MACE-MPA-0 (machine-learned potential) run on Hf₂ZrNbO₈ in #111 finished: lowest optical phonon at the zone centre (negative if imaginary) = 98.15 cm⁻¹
PBEsol run on HfRhP in #62 finished: lowest optical phonon at the zone centre (negative if imaginary) = 96.84 cm⁻¹
Stillinger-Weber (force field) run on Zn₄Hg₂S₅Se in #156 finished: lowest optical phonon at the zone centre (negative if imaginary) = 31.69 cm⁻¹
MACE-MPA-0 (machine-learned potential) run on Zr₂PtNiGe₂ in #160 finished: lowest optical phonon at the zone centre (negative if imaginary) = 90.49 cm⁻¹
HSE06 run on InGaAlSb3 in Cm, +1.5% uniaxial strain along [001] finished: lowest optical phonon at the zone centre (negative if imaginary) = 52.30 cm⁻¹
PBEsol run on ordered ScP₀.₅Sb₀.₅ in #194 finished: lowest optical phonon at the zone centre (negative if imaginary) = 78.47 cm⁻¹
HSE06 run on Ca₂Rh in #140 finished: lowest optical phonon at the zone centre (negative if imaginary) = 37.26 cm⁻¹
HSE06 run on Au₇Pb in #225 finished: lowest optical phonon at the zone centre (negative if imaginary) = 39.53 cm⁻¹
PBEsol run on Ag₂SrSnSe₄ in #121 finished: lowest optical phonon at the zone centre (negative if imaginary) = -35.07 cm⁻¹
MACE-MPA-0 (machine-learned potential) run on Cd3Hg2Se2Te3 in Cm finished: lowest optical phonon at the zone centre (negative if imaginary) = 19.23 cm⁻¹
LDA run on CsBaP in F-43m finished: lowest optical phonon at the zone centre (negative if imaginary) = 69.15 cm⁻¹
PET-OMAD-S (machine-learned potential) run on Sr₂HfS₄ in #55 finished: lowest optical phonon at the zone centre (negative if imaginary) = 25.39 cm⁻¹